DFT results

Q: What does DFT (r2SCAN) give for tetragonal copper mercury aluminum sulfide (CuHg2AlS4) (space group No. 82)?
A: The ρ_calc is 5.90 g/cm³, the E_compound − E_competing phases is 16 meV atom⁻¹ and the energy of cohesion is 3.12 eV per atom.

Task: estimate the DFT (r2SCAN) result for ilmenite-type NaNbO3.
Answer: ρ_calc 4.25 g/cm³, E_compound − E_competing phases -49 meV atom⁻¹ and energy of cohesion 5.95 eV per atom
As measured, NaNbO3 (perovskite type) has a density of 4.556 g/cm³ (X-ray cell volume).